Calculated properties

At the r²SCAN+rVV10 level, rhombohedral Pd3NiGa4 [R3, rhombohedral] shows a density of states within about 0.4 eV of the Fermi level of 0.298 states/eV per atom.
According to BEEF-vdW, cubic Nb15Rh [Pm-3m, cubic] has a density of states within about 0.4 eV of the Fermi level of 1.182 states/eV per atom.
According to rev-vdW-DF2, Ag substituting for Pt (site 2 of 4) in Pt9Zn2Sn [P4/mmm] (1 in 18) has a density of states within about 0.4 eV of the Fermi level of 0.700 states/eV per atom.
At the MS-B86bl level, triclinic Ta10CuPd [P-1, triclinic] shows a density of states within about 0.4 eV of the Fermi level of 0.813 states/eV per atom.